DFT results

PET-OMat-S (machine-learned potential) run on Zn2Ni4TiHf5 [I4/mmm, no. 139] (remark: doubtful: the cell and its end members may not have kept one structure) finished: enthalpy of mixing ΔH_mix from the P4/mmm end members Ti3Ni2Zn and Hf3Ni2Zn = 11.90 meV per atom
r2SCAN meta-GGA run on HfTi5Ni4Zn2 [I4/mmm] (remark: doubtful: the cell and its end members may not have kept one structure) finished: enthalpy of mixing ΔH_mix from the P4/mmm end members Ti3Ni2Zn and Hf3Ni2Zn = -10.25 meV per atom